Calculated properties

When the reaction Si-F + H2 → Si-H + HF of one molecule with one Si-F bond in fluorinated silicate glass (SiOF) containing 7 at.% F (Si36F8O68 cell) (single representative bond, r = 1.58 Å, attacked Si: r(Si-F) = 1.58 Å, r(Si-O) = 1.60/1.61/1.61 Å, leaving F: bound to 1 Si) is calculated with r2SCAN on r2SCAN+rVV10 geometries (remark: the same calculation in r2SCAN+rVV10 missed its lab check on reaction energies; the glass is a bond-switching model), the reaction energy E_rxn (w.r.t. the isolated molecule and bare glass, by-product outgassed, negative if downhill) is 1.45 eV.

We ran PBEsol on HSE06 geometries on Ge on Hf's site in HfZrO4 (Pc) (polar orthorhombic phase, Hf and Zr in alternate (001) planes, charge +1, spin 1/2, about C1 symmetry, nucleus: Hf with 7 O at 2.09 to 2.25 Å, 3.7 Å from the atom with the most spin) (remark: the isotropic part lacks core polarization) and found that its A_iso(¹⁷⁷Hf) is -9.25 MHz and its ¹⁷⁷Hf anisotropic hyperfine parameter b (A∥ = a + 2b) is 0.12 MHz.